Simulation summary

LDA gives Rb3RhClF5 (Cm) a calculated band gap of 1.79 eV.
HSE06 predicts that Mo$_{2}$SSe$_{2}$Te (P3m1) (under biaxial strain of +1% in the (0001) plane) has a calculated band gap of 0.69 eV.
HSE06 predicts that MnNF (Pmn2$_{1}$) (pressure: 2 GPa) has a calculated band gap of 1.29 eV.
r²SCAN predicts that Ga$_{6}$InSb$_{7}$ (R3m) (remark: doubtful: the gap is so narrow that the bands may be crossed or inverted) has a calculated band gap of 0.07 eV.
HSE06+D3(BJ) predicts that C14H10Cl4FeO2S7 (P-1) has a calculated band gap of 0.67 eV.
PBEsol+DMFT predicts that CrPt5 (P4/mmm) has a calculated band gap of 0.00 eV.
PBEsol+DMFT predicts that WCo2Pt (P4/mmm) has a calculated band gap of 0.00 eV.
OFR2 predicts that Pt6GaSn (Fm-3m) (at 3 GPa) has a calculated band gap of 0.00 eV.